First-principles data

[PBEsol ΔSCF on r²SCAN+rVV10 geometries] hydroxylated α-cristobalite SiO₂(101) (single silanols, 4.9 OH/nm²), C atom (in C2H8HfInO3; bonded to 3 H and In; one of 2 alike) of the adsorbed product of the step Hf-O-H* + InMe3 → Hf-O-InMe2* + CH4 (earlier: HfCl4 binds at O-H and loses Cl as HCl, then H2O replaces the grafted group's Cl with OH, releasing HCl (three times)), coverage 0.61 per nm² (remark: not checked against measurements; the product may have lower forms): core-level C 1s binding-energy shift (relative to C bonded to 3 H and In in gaseous InMe3) = 0.02 eV
[r²SCAN ΔSCF on r²SCAN+rVV10 geometries] bare Ru(0001) slab, C atom (bonded to H, O and 2 C) of intact adsorbed AlMe2(OiPr), coverage 0.99 per nm² (remark: not checked against measurements; at best metastable, as a reacted form is lower): core-level C 1s binding-energy shift (relative to C bonded to H, O and 2 C in gaseous AlMe2(OiPr), after adding the adsorbate-free surface's work function) = -0.73 eV, initial-state part of the C 1s shift (relative to C bonded to H, O and 2 C in gaseous AlMe2(OiPr), after adding the adsorbate-free surface's work function) = 1.72 eV, final-state (screening) part of the C 1s shift (relative to C bonded to H, O and 2 C in gaseous AlMe2(OiPr), after adding the adsorbate-free surface's work function) = -2.45 eV
[PBEsol ΔSCF on r²SCAN+rVV10 geometries] amorphous InGaZnO4 with 6.9 OH per nm², C atom (in C10H14InO4; bonded to O and 2 C; one of 4 alike) of the adsorbed product of the step O-H* + In(acac)3 → O-In(acac)2* + Hacac, coverage 0.86 per nm² (remark: not checked against measurements; one small patch, and a learned potential made the glass; the surface is metastable, as it has a lower form; the product may have lower forms; less sure, as electrons probably drifted into a level that the hole pulls down): core-level C 1s binding-energy shift (relative to C bonded to O and 2 C in gaseous In(acac)3) = -0.32 eV
[HSE06 ΔSCF on r²SCAN+rVV10 geometries] hydroxylated monoclinic HfO2(-111), with 2.3 terminal OH and 2.3 bridging OH per nm², C atom (bonded to 3 H and Si; one of 3 alike) of intact adsorbed SiMe3(OEt), coverage 0.76 per nm² (remark: not checked against measurements): core-level C 1s binding-energy shift (relative to C bonded to 3 H and Si in gaseous SiMe3(OEt)) = -0.53 eV
[RPBE ΔSCF on r²SCAN+rVV10 geometries] Mo(110) with half a monolayer of O adsorbed at three-fold hollows in a (2×1) pattern, C atom (bonded to 3 C and Ru; one of 2 alike) of intact adsorbed tricarbonyl(2,3-dimethylbutadiene)ruthenium, coverage 0.89 per nm² (remark: not checked against measurements; at best metastable, as a reacted form is lower): core-level C 1s binding-energy shift (relative to C bonded to 3 C and Ru in gaseous Ru(dmbd)(CO)3, after adding the adsorbate-free surface's work function) = -1.31 eV
[PBEsol ΔSCF on r²SCAN+rVV10 geometries] bare W(110), C atom (in C8H13Pt; bonded to H, 2 C and Pt) of reacted Pt(MeCp)Me3 (split into C8H13Pt (on W) and CH3 (on W)), coverage 0.88 per nm² (remark: not checked against measurements; other products may be lower): core-level C 1s binding-energy shift (relative to C bonded to H, 2 C and Pt in gaseous Pt(MeCp)Me3, 1.42, 1.43 and 2.33 Å from its heavy neighbours, after adding the adsorbate-free surface's work function) = -0.75 eV
[PBEsol ΔSCF on r²SCAN+rVV10 geometries] bare Si(100) p(2×2) surface with tilted dimers, C atom (bonded to 2 H, C and Al; C-C 1.52 Å, C-Al 2.03 Å) of intact adsorbed AlEt3, coverage 0.85 per nm² (remark: not checked against measurements; at best metastable, as a reacted form is lower): core-level C 1s binding-energy shift (relative to C bonded to 2 H, C and Al in gaseous AlEt3) = -1.38 eV
[r²SCAN ΔSCF on r²SCAN+rVV10 geometries] bare CoSi₂(111) slab whose topmost trilayer is Si–Co–Si, C atom (in C6H16NSi; bonded to 3 H and C; one of 4 alike) of reacted SiH3(NiPr2) (split into C6H16NSi (on Co and Si) and H (on Co and Si)), coverage 0.91 per nm² (remark: not checked against measurements; other products may be lower): core-level C 1s binding-energy shift (relative to C bonded to 3 H and C in gaseous SiH3(NiPr2), after adding the adsorbate-free surface's work function) = -0.71 eV, initial-state part of the C 1s shift (relative to C bonded to 3 H and C in gaseous SiH3(NiPr2), after adding the adsorbate-free surface's work function) = 1.20 eV, final-state (screening) part of the C 1s shift (relative to C bonded to 3 H and C in gaseous SiH3(NiPr2), after adding the adsorbate-free surface's work function) = -1.91 eV
[PBEsol ΔSCF on r²SCAN+rVV10 geometries] bare Pt(111) slab, C atom (in C9H9O3Ru; bonded to 3 H and C) of the adsorbed product of the step Ru(dmbd)(CO)3 → C9H9O3Ru* + H* (Ru(dmbd)(CO)3 dissociates at a C-H bond of one of the diene's methyls; dmbd = 2,3-dimethylbutadiene), coverage 0.94 per nm² (remark: not checked against measurements; the program warned about the relaxation's electronic state; the product may have lower forms): core-level C 1s binding-energy shift (relative to C bonded to 3 H and C in gaseous Ru(dmbd)(CO)3, after adding the adsorbate-free surface's work function) = -1.08 eV
[PBEsol ΔSCF on r²SCAN+rVV10 geometries] hydrogen-passivated Si₀.₅Ge₀.₅(100)-2×1 surface (one H on each dimer atom), C atom (in C4H10Al; bonded to 3 H and C; one of 2 alike) of reacted AlEt3 (split into C4H10Al (on Ge) and C2H5 (on Si)), coverage 0.82 per nm² (remark: not checked against measurements; one random arrangement of the alloy; other products may be lower): core-level C 1s binding-energy shift (relative to C bonded to 3 H and C in gaseous AlEt3) = -0.90 eV
[RPBE ΔSCF on r²SCAN+rVV10 geometries] clean RuAl(110), C atom (bonded to O and 2 C, and to Ru of the surface) of intact adsorbed acetone, coverage 1.00 per nm² (remark: not checked against measurements): core-level C 1s binding-energy shift (relative to C bonded to O and 2 C in gaseous acetone, after adding the adsorbate-free surface's work function) = -3.56 eV
[r²SCAN ΔSCF on r²SCAN+rVV10 geometries] bare Ir(111) slab, C atom (bonded to 2 F, and to 2 Ir of the surface) of intact adsorbed CF2, coverage 0.98 per nm² (remark: not checked against measurements): core-level C 1s binding-energy shift (relative to C bonded to 2 F in gaseous CF2, after adding the adsorbate-free surface's work function) = -5.52 eV, initial-state part of the C 1s shift (relative to C bonded to 2 F in gaseous CF2, after adding the adsorbate-free surface's work function) = 0.18 eV, final-state (screening) part of the C 1s shift (relative to C bonded to 2 F in gaseous CF2, after adding the adsorbate-free surface's work function) = -5.70 eV
[RPBE ΔSCF on r²SCAN+rVV10 geometries] clean TiN(100), C atom (bonded to 2 H and 2 C; one of 2 alike) of intact adsorbed BuSH, coverage 0.86 per nm² (remark: not checked against measurements; the hole is probably overscreened in this small cell): core-level C 1s binding-energy shift (relative to C bonded to 2 H and 2 C in gaseous BuSH, 1.52 and 1.53 Å from its heavy neighbours, after adding the adsorbate-free surface's work function) = -1.58 eV
[HSE06 ΔSCF on r²SCAN geometries] 4H-SiC, (Oᵢ + Cᵢ) complex, 4H polytype, charge +2, on the C site with 4 Si at 1.88 to 1.90 Å, atom: C with 2 C at 1.39 to 1.43 Å and 1 Si at 1.75 Å, part of the defect (remark: such values missed their lab check): core-level C 1s binding-energy shift (relative to the mean over C's sites in the perfect crystal) = 2.54 eV
[HSE06 ΔSCF on r²SCAN+rVV10 geometries] hydroxylated (0001) surface of α-Al₂O₃ with a bridging OH density of 15.3 nm⁻², C atom (in C8H10O2Ru; bonded to O and Ru; one of 2 alike) of the adsorbed product of the step Ru(dmbd)(CO)3 → Ru(dmbd)(CO)2* + CO (dmbd = 2,3-dimethylbutadiene), coverage 0.73 per nm² (remark: not checked against measurements; the product may have lower forms): core-level C 1s binding-energy shift (relative to C bonded to O and Ru in gaseous Ru(dmbd)(CO)3) = -1.51 eV
[RPBE ΔSCF on r²SCAN+rVV10 geometries] clean NiAl(110), C atom (bonded to H and 2 C, and to Ni of the surface; one of 2 alike) of intact adsorbed thiophene, coverage 1.08 per nm² (remark: not checked against measurements): core-level C 1s binding-energy shift (relative to C bonded to H and 2 C in gaseous thiophene, after adding the adsorbate-free surface's work function) = -1.33 eV
[HSE06 ΔSCF on r²SCAN geometries] cubic diamond (C), (O_C + N_C) complex, charge +1, atom: C with 1 O at 1.51 Å and 3 C at 1.51 to 1.54 Å, 1.5 Å from the defect (remark: such values missed their lab check): core-level C 1s binding-energy shift (relative to the perfect crystal) = 2.90 eV
[PBEsol ΔSCF on HSE06 geometries] SiO₂ on 4H-SiC(0001) and (000-1) (model 4), C atom (bonded to 3 Si at 1.76 to 1.77 Å; 3.2 Å from the defect's centre; 1.5 Å into the 4H-SiC from the interface at the Si face (0001) of 4H-SiC) at a regular C-C bond with added H (charge -1; 0.5 Å into the 4H-SiC from the interface at the Si face (0001) of 4H-SiC) in a stack (remark: atoms' shifts narrowly missed their lab check; one small model of the interface; the named bond stays whole, and another breaks): core-level C 1s binding-energy shift (relative to the same atom without the defect) = -2.89 eV, initial-state part of the C 1s shift (relative to the same atom without the defect) = -2.75 eV, final-state (screening) part of the C 1s shift (relative to the same atom without the defect) = -0.14 eV